Calculated properties

According to r2SCAN+rVV10, Sn3Sb in Imm2, #44 has a computed SOC-corrected band gap of 0.00 eV.
At the HSE06 level, Rb2Te2Se3 in C2/m, #12 shows a computed SOC-corrected band gap of 0.00 eV.